InGa3O6 (Cm), at 9 GPa
functional: GGA-PBEsol
computed band gap: 2.04 eV
observed: (In0.25Ga0.75)2O3 (alloy): band gap = 4.55 eV (PLD film)

SiC7 (No. 215)
functional: revPBE
hole mass (harmonic mean over directions): 0.407 m_e

magnesium lead oxide MgPbO2 (No. 99)
functional: SevenNet-0+D3(BJ) (machine-learned potential)
remark: without LO-TO splitting
highest zone-center phonon: 542 cm⁻¹

Zr3Ge3N8 (C2), +0.5% biaxial strain in the (100) plane
functional: DFT-LDA
electron effective mass: 0.64 electron masses

AuBi3 (P4/mmm), at 1 GPa
functional: GGA-PBEsol
computed band gap: 0.00 eV

In3GaTe2S2 (No. 156)
functional: r²SCAN
electron effective mass: 0.15 electron masses

2H-WS2, -2.25% uniaxial strain along [11-20]
functional: r²SCAN+D3(BJ)
mean transverse strain: 0.403 %

calcium mercury phosphide CaHg2P2 (No. 139), on the lattice of CaHg2As2
functional: r²SCAN
computed band gap: 0.00 eV

scandium tantalum oxide ScTaO4 (No. 36), +1.5% uniaxial strain along [010]
functional: r²SCAN
volume: 12.8 Å³ per atom

Al3NSb2 (No. 156), -3.6% biaxial strain in the (0001) plane, other dimensions held
functional: GGA-PBE
remark: doubtful
density of states at the Fermi level: 0.397 states/eV per atom
energy relative to the unstrained cell: 22.28 meV/atom

Ti3TaSi4 (Pmmm)
functional: PET-MAD-S 1.6 (machine-learned potential)
lowest optical phonon at the zone centre (negative if imaginary): 40.45 cm⁻¹

CaLuScTe2Se2 (No. 10)
functional: GGA-PBEsol
volume: 28.2 Å³ per atom

scandium aluminum nitride ScAlN2 (No. 166), +2% biaxial strain in the (0001) plane
functional: GGA-PBE
volume: 10.4 Å³ per atom

chromium manganese oxide CrMn3O8 (No. 12), +1.6% uniaxial strain along [001]
functional: GGA-PBE
volume: 9.5 Å³ per atom

NaCsGeF6 (No. 216)
functional: PBEsol+D3
computed smallest direct gap: 5.565 eV

TiVGa5 intermetallic (No. 26)
functional: PET-OMAD-S (machine-learned potential)
volume: 15.4 Å³ per atom